formula, method, result
gas-phase reaction Cr(CO)5(PMe3) → Cr(CO)4(PMe3) + CO, PBE0-D3(BJ), Cr-C distance to the leaving ligand in the reactant 1.875 Å; total Wiberg-Mayer bond order to the leaving ligand 0.81; relaxed force constant of the bond that breaks 257 N/m; Bader charge on the leaving ligand in the reactant -0.26 e; electronic dissociation energy to unrelaxed fragments 209 kJ/mol
gas-phase reaction Cr(C6H6)2 → Cr(C6H6) + C6H6, PBE0-D3(BJ), Cr-C distance to the leaving ligand in the reactant 2.125 Å; total Wiberg-Mayer bond order to the leaving ligand 1.94; Bader charge on the leaving ligand in the reactant -0.49 e; electronic dissociation energy to unrelaxed fragments 342 kJ/mol